r2SCAN predicts that a (110)-oriented quasi-skutterudite Ca3Rh4Sn13 surface has a work function of 4.23 eV. r2SCAN predicts that the (111) surface of HfTaOs4Al2 (P4/mmm) has a work function of 4.32 eV.